DFT results

GaN, Fe-Be pair (Fe_Ga–Be_Ga), charge 0, spin 3, about C1 symmetry, nucleus: Ga with 4 N at 1.93 to 1.95 Å, 4.5 Å from the atom with the most spin by hybrid DFT (HSE06) (remark: a state with opposed spins is lower; not HSE06's ground state) → CQ(⁶⁹Ga) 14.2 MHz, asymmetry parameter of the electric-field-gradient (EFG) tensor 0.21, net unpaired spin inside the atomic Voronoi polyhedron -0.005 electrons, net s-electron spin within the atom's projector augmented-wave sphere -0.005 electrons, Np↑ − Np↓ in the atom's PAW sphere -0.011 electrons, d contribution to the site's PAW-sphere spin magnetisation 0.009 electrons